DFT results

Compound; Symmetry; System; Functional; Result
B4N2PSb; Cm; (100) plane strained biaxially by -1%; r2SCAN+rVV10; "distance from boron to the furthest atom in its first coordination sphere 1.539 Å; strain perpendicular to the (100) plane 0.962 %"
B3CHf2; Imm2; uniaxially strained by -2% along [010]; r²SCAN; "distance from boron to the furthest atom in its first coordination sphere 1.803 Å; average transverse strain 0.523 %"
TaTiMn4B2; Amm2; +0.8% uniaxial strain along [100]; GGA-PBEsol; "distance from boron to the furthest atom in its first coordination sphere 2.510 Å; average transverse strain -0.197 %"
TaNiB; Cmcm; at 8 GPa; r²SCAN; "distance from boron to the furthest atom in its first coordination sphere 1.776 Å; relative change in volume ΔV/V0 -2.732 %"
manganese vanadium boride MnV5B8; C2; (100) plane strained biaxially by -1%; GGA-PBEsol; "distance from boron to the furthest atom in its first coordination sphere 1.749 Å; strain perpendicular to the (100) plane 0.261 %"
B4CoFe2La2Pt; C222; -; r²SCAN; distance from boron to the furthest atom in its first coordination sphere 2.115 Å
iron cobalt nickel boride FeCoNi6B4; Amm2; at a pressure of 4 GPa; r²SCAN; "distance from boron to the furthest atom in its first coordination sphere 2.179 Å; relative change in volume ΔV/V0 -1.507 %"
B2GaIn4P7; Imm2; (010) plane strained biaxially by +3%; r²SCAN; "distance from boron to the furthest atom in its first coordination sphere 2.278 Å; strain perpendicular to the (010) plane -1.503 %"
FeB-type manganese monoboride; Pnma; (010) plane strained biaxially by +0.75%; r²SCAN; "distance from boron to the furthest atom in its first coordination sphere 1.797 Å; strain perpendicular to the (010) plane -0.405 %"
manganese boride Mn3B4; Immm; -; GGA-PBEsol; distance from boron to the furthest atom in its first coordination sphere 1.757 Å
AlBPSb; Pm; -2% biaxial strain in the (001) plane; r²SCAN; "distance from boron to the furthest atom in its first coordination sphere 2.296 Å; strain perpendicular to the (001) plane 1.415 %"
FeB; Cmcm; +0.5% uniaxial strain along [010]; GGA-PBEsol; "distance from boron to the furthest atom in its first coordination sphere 1.817 Å; average transverse strain -0.146 %"
magnesium platinum boride Mg2Pt4B; Cmmm; at a pressure of 6 GPa; r²SCAN; "distance from boron to the furthest atom in its first coordination sphere 2.080 Å; relative change in volume ΔV/V0 -3.160 %"
B2Br5Cl; Pm; at a pressure of 1 GPa; HSE06+D3; "distance from boron to the furthest atom in its first coordination sphere 1.893 Å; relative change in volume ΔV/V0 -14.88 %"
IrB; Cmcm; -; r²SCAN; distance from boron to the furthest atom in its first coordination sphere 2.321 Å
BBaF5; Pmn2_1; (001) plane strained biaxially by +1%; HSE; distance from boron to the furthest atom in its first coordination sphere 1.416 Å
cobalt nickel boride CoNiB; Aem2; (100) plane strained biaxially by -0.75%; GGA-PBEsol; "distance from boron to the furthest atom in its first coordination sphere 2.120 Å; strain perpendicular to the (100) plane 0.669 %"
chromium boride Cr2B3; Cmcm; uniaxially strained by +0.5% along [010]; r²SCAN; "distance from boron to the furthest atom in its first coordination sphere 1.765 Å; average transverse strain -0.105 %"